First-principles data

Formula & Space group & Theory & Result \\
\hline
Cs$_3$NbF$_6$ & P-1 & DFT-r2SCAN & first-neighbor distance r(Nb–F) 2.07 Å; first-neighbor distance r(Cs–F) 2.87 Å \\
K$_2$LiInAs$_2$ & Cmce & r2SCAN+rVV10 & first-neighbor distance r(In–As) 2.70 Å; first-neighbor distance r(Li–As) 2.75 Å; first-neighbor distance r(K–As) 3.36 Å \\
NbRhZn & Imm2 & DFT-r2SCAN & first-neighbor distance r(Nb–Rh) 2.68 Å; first-neighbor distance r(Nb–Zn) 2.70 Å \\
La$_5$InSn$_2$ & I4/mcm & DFT-r2SCAN & Sn–Sn nearest-neighbor distance 3.16 Å; first-neighbor distance r(La–Sn) 3.27 Å; first-neighbor distance r(La–In) 3.51 Å \\
Nb$_4$GaGe & P4/mcc & DFT-r2SCAN & Ga–Ga nearest-neighbor distance 2.62 Å; Ge–Ge nearest-neighbor distance 2.62 Å; first-neighbor distance r(Nb–Ge) 2.69 Å \\
Cu$_3$Ag & C2/m & DFT-r2SCAN & Cu–Cu nearest-neighbor distance 2.49 Å; first-neighbor distance r(Cu–Ag) 2.60 Å \\
Ti$_3$NiPt$_2$Ga$_2$Al & Amm2 & DFT-r2SCAN & first-neighbor distance r(Ni–Al) 2.43 Å; first-neighbor distance r(Ni–Ga) 2.45 Å; first-neighbor distance r(Pt–Al) 2.61 Å; first-neighbor distance r(Ti–Ni) 2.66 Å; first-neighbor distance r(Ti–Pt) 2.70 Å \\
Co(BrO4)2·6H2O & P-3m1 & r2SCAN+rVV10 & first-neighbor distance r(H–O) 0.97 Å; first-neighbor distance r(Br–O) 1.62 Å; first-neighbor distance r(Co–O) 2.07 Å \\
CuMn7(PO4)12 & P1 & r2SCAN+U & first-neighbor distance r(P–O) 1.51 Å; first-neighbor distance r(Mn–O) 1.84 Å; first-neighbor distance r(Cu–O) 1.93 Å \\
KAuPuS$_3$ & Cmcm & r2SCAN+rVV10 & first-neighbor distance r(Au–S) 2.37 Å; first-neighbor distance r(Pu–S) 2.71 Å; first-neighbor distance r(K–S) 3.19 Å \\
Sc$_3$NiRh$_2$In$_3$ & P-62m & DFT-r2SCAN & first-neighbor distance r(Ni–In) 2.59 Å; first-neighbor distance r(Rh–In) 2.80 Å; first-neighbor distance r(Sc–Rh) 2.84 Å \\
TiPd$_5$Sb & P4/mmm & DFT-r2SCAN & first-neighbor distance r(Pd–Sb) 2.70 Å; Pd–Pd nearest-neighbor distance 2.74 Å; first-neighbor distance r(Ti–Pd) 2.74 Å \\
C$_{11}$H$_{16}$O$_2$S$_5$ & P2$_1$ & r2SCAN+rVV10 & first-neighbor distance r(C–H) 1.09 Å; C–C nearest-neighbor distance 1.35 Å; first-neighbor distance r(C–O) 1.42 Å; first-neighbor distance r(C–S) 1.66 Å \\
MoRuRhIr & Pmmm & DFT-r2SCAN & first-neighbor distance r(Mo–Ru) 2.70 Å; first-neighbor distance r(Rh–Ir) 2.70 Å \\
TiAu$_6$Al$_2$ & Fmmm & DFT-r2SCAN & Au–Au nearest-neighbor distance 2.73 Å; first-neighbor distance r(Au–Al) 2.74 Å; first-neighbor distance r(Ti–Au) 2.77 Å \\
PdIn$_{10}$S$_{10}$ & Pbam & r2SCAN+rVV10 & first-neighbor distance r(In–S) 2.41 Å; first-neighbor distance r(Pd–In) 2.57 Å \\
silver trifluoride & Pnma & DFT-r2SCAN & first-neighbor distance r(Ag–F) 2.04 Å \\
HgTi$_2$Se$_4$ & C2/m & r2SCAN+rVV10 & first-neighbor distance r(Ti–Se) 2.54 Å; first-neighbor distance r(Hg–Se) 3.46 Å \\
Ti$_3$Zn & Pmmn & DFT-r2SCAN & Ti–Ti nearest-neighbor distance 2.73 Å; first-neighbor distance r(Ti–Zn) 2.77 Å \\
C$_{10}$H$_{15}$Br$_2$N$_3$Zn & P-1 & r2SCAN+rVV10 & first-neighbor distance r(N–H) 1.02 Å; first-neighbor distance r(H–C) 1.08 Å; first-neighbor distance r(N–C) 1.27 Å; first-neighbor distance r(N–Zn) 2.07 Å; first-neighbor distance r(Zn–Br) 2.41 Å \\
bismuthyl nitrate & Pcca & r2SCAN+rVV10 & first-neighbor distance r(N–O) 1.20 Å; first-neighbor distance r(Bi–O) 2.29 Å \\
Bi$_2$AuF$_{12}$ & P-1 & r2SCAN+rVV10 & first-neighbor distance r(Bi–F) 1.97 Å; first-neighbor distance r(Au–F) 2.09 Å \\
FeIrSb₆ & C2/m, monoclinic & r2SCAN+rVV10 & first-neighbor distance r(Fe–Sb) 2.56 Å; first-neighbor distance r(Ir–Sb) 2.61 Å \\
GdAuO$_3$ & Pbcm & DFT-r2SCAN & first-neighbor distance r(Au–O) 1.98 Å; first-neighbor distance r(Gd–O) 2.32 Å \\